Simulation summary

(10-10) wurtzite boron nitride surface, 4.4 Å film / DFT (PBEsol) / valence band maximum below the vacuum level: 5.82 eV
SnSi2CGe2 (Cm), (010) surface, 3.7 Å film / r²SCAN+D3(BJ) / valence band maximum below the vacuum level: 5.02 eV
(11-20) InAl<sub>2</sub>P<sub>2</sub>As surface (P3m1, No. 156), 8.0 Å film / HSE06@PBE / valence band maximum below the vacuum level: 5.88 eV
SnGe (F-43m), (110) surface, 10.8 Å film, hydrogen-capped / r2SCAN meta-GGA / valence band maximum below the vacuum level: 4.55 eV
(11-20) ordered Cd<sub>0.2</sub>Zn<sub>0.8</sub>Te surface (R3m, No. 160), 6.5 Å film / DFT-LDA / valence band maximum below the vacuum level: 5.36 eV
AlBN<sub>2</sub>, 2D sheet / WC / valence band maximum below the vacuum level: 5.32 eV
alumotantite (aluminum tantalate), (010) surface, 17.1 Å film / PBE0@PBE / valence band maximum below the vacuum level: 8.65 eV
(11-20) O3-lithium cobalt oxide surface, 8.5 Å film / r2SCAN meta-GGA / valence band maximum below the vacuum level: 4.72 eV
(010) Ge<sub>5</sub>Si surface (Imm2, No. 44), 12.1 Å film, hydrogen-capped / HSE06@PBE / valence band maximum below the vacuum level: 4.73 eV
(11-20) ordered Cd<sub>0.5</sub>Zn<sub>0.5</sub>O surface (R3m, No. 160), 6.9 Å film / DFT (PBE) / valence band maximum below the vacuum level: 5.73 eV
(010) monoclinic gallium(III) sulfide surface, 13.1 Å film / HSE06@PBE / valence band maximum below the vacuum level: 6.86 eV
(11-20) cadmium selenide surface (P6<sub>3</sub>/mmc, No. 194), 4.1 Å film / DFT (PBE) / valence band maximum below the vacuum level: 6.03 eV [lab value: CdSe (phase not stated): ionisation energy = 6.62 eV (photothreshold)]